Computed values

TiMo3S6Se2 in Cm, no. 8, two-dimensional (2D) nanosheet, 2 ML by PBE+D3(BJ) -> ⟨dNN⟩ 2.420 Å, separation of the outermost nuclei along the surface normal 9.204 Å, mean interlayer distance 5.941 Å
Rb4HCl3 in P4/mmm, no. 123, (1 1 0) face, 16.2 Å thin film by PBE+D3 (remark: doubtful: it includes the strain energy of another functional's geometry) -> surface energy 0.18 J m-2
LaNi2Si2 in I4/mmm, (100) surface, 8.2 Å film by PBEsol -> ⟨dNN⟩ 2.402 Å, distance between the top and bottom atomic planes of the slab 6.203 Å, shortest interatomic distance 2.235 Å
MnBiFeRuO6 in R3 by PBEsol (remark: not the ground state; doubtful: the cell and its end members may not have kept one structure) -> energy relative to the composition-weighted average of MnBiFe2O6 and MnBiRu2O6 in their R3 forms -22.56 meV atom⁻¹
WReO6 in P4/mmm, no. 123, Nb-for-W substitution, 1/4 substitution by PBE (remark: doubtful: it includes the strain energy of another functional's geometry) -> substitution energy E_sub -0.82 eV
VCoSi in F-43m, no. 216, (1 1 0) face, 7.7 Å thin film by r²SCAN -> work function Φ 4.43 eV
YAl2N3 in P-3m1, Ti substituting for Al, 1 in 8 by WC (remark: doubtful: it includes the strain energy of another functional's geometry) -> substitution energy E_sub -1.11 eV
moganite (silica), (0 0 1) face, 13.7 Å thin film by AM05 -> CBM depth below vacuum 4.70 eV; vs experiment: SiO2 (phase not stated): electron affinity = 0.9 eV
cubic barium stannate, Cl-for-O substitution, 1/24 substitution by LDA -> cell length a 4.150 Å, average nearest-neighbor distance at the 2-coordinate dopant site 2.374 Å, volume change per atom 4.476 %
rhombohedral graphite (carbon), two-dimensional (2D) nanosheet, 5 ML by rev-vdW-DF2 -> wavenumber of the lowest-lying optical phonon at the Brillouin zone centre (negative if imaginary) 16.49 cm^-1
1T-hafnium diselenide, two-dimensional (2D) nanosheet, 4 ML by PET-OMat-S+D3(BJ) (machine-learned potential) -> energy of cleavage 0.45 J m-2
ordered Mg0.5Zn0.5Ga0.5Al1.5O4 in R3m, no. 160 by PBE+D3(BJ) -> mean atomic volume 9.9 Å3/atom